First-principles data

KNbB₂O₆ (Cc) by r2SCAN+rVV10 → cell volume per atom 12.9 Å3/atom
ScZr (C2/m) by r2SCAN → theoretical density 4.74 g/cm3, ΔE vs. competing phases 9 meV/atom, atomisation energy per atom 4.86 eV/atom, electronic DOS g(EF) 1.20 per eV per atom
Li₁₂ScF₁₅ (C2/m) by r2SCAN → calculated band gap 7.33 eV
ThPdSn (P6̄2m) by r2SCAN → theoretical density 10.33 g/cm3, atomisation energy per atom 5.15 eV/atom, electronic DOS g(EF) 0.146 per eV per atom
TlSbO3 (P-31c) by HSE06 → calculated band gap 3.24 eV
SrGe₂S₅ (Fd3̄m) by r2SCAN → optical dielectric constant calculated with r2SCAN 4.87
rutile-type tantalum dioxide by r2SCAN, from the optical spectrum → intraband plasma energy ħω_p 4.97 eV
Rb₃LuGe₃O₉ (P2₁2₁2₁) by r2SCAN → ΔE vs. competing phases 16 meV/atom
KAgPo (P4/nmm) by HSE06 → calculated band gap 0.79 eV
SbBrF₂ (Pmn2₁) by r2SCAN+rVV10 → cell volume per atom 22.5 Å3/atom
BaPbHf₂O₆ (Imm2) by HSE06 → heat of formation -3.01 eV/atom
Sr₅Ga₅Si₃H₂ (R3m) by r2SCAN → theoretical density 4.22 g/cm3, atomisation energy per atom 3.35 eV/atom, electronic DOS g(EF) 0.292 per eV per atom
Ca₃Pb (Pm3̄m) by r2SCAN → cell volume per atom 32.0 Å3/atom
PbInBr₃ (R3̄) by r2SCAN → net magnetization 0.00 μ_B/atom
YOBr₃ (Cmc2₁) by r2SCAN+rVV10 with independent particles and HSE06's gap, at 589 nm → birefringence Δn at 589 nm for a photon energy below the direct gap 0.790, n at 589 nm (for ħω < direct Eg) 2.20
Pt5HgAs (P4/mmm) by r2SCAN → heat of formation -0.14 eV/atom
GeB₅O₇F₃ (Cc) by r2SCAN → heat of formation -2.52 eV/atom
MgIrGe (Pnma) by r2SCAN → theoretical density 9.81 g/cm3, ΔE vs. competing phases -45 meV/atom, atomisation energy per atom 4.77 eV/atom, electronic DOS g(EF) 0.36 per eV per atom
potassium tetrasilicate (P2₁2₁2₁) by r2SCAN → theoretical density 2.73 g/cm3, ΔE vs. competing phases 48 meV/atom, atomisation energy per atom 5.88 eV/atom [observed: K2Si4O9 (phase not stated): density = 2.335 g/cm³]
Ba2ZrS4 (I4/mmm) by DD-r2SCANH with spin-orbit coupling → calculated band gap 1.76 eV
yttrium monochloride (R3̄m) by r2SCAN+rVV10 → cell volume per atom 27.6 Å3/atom
lithium molybdate (Pmn2₁) by r2SCAN+rVV10 → frequency of the softest optical mode at the Brillouin-zone center 99 1/cm, wavenumber of the highest vibrational mode at the Brillouin zone center with TO–LO splitting 949 1/cm, mean polar phonon frequency 472 1/cm
CdAlSbTe (Cc) by r2SCAN+rVV10 → net magnetization 0.00 μ_B/atom
LiTc₂Rh₃ (P6̄m2) by linear response in PBEsol → electron-phonon mass enhancement parameter λ 0.60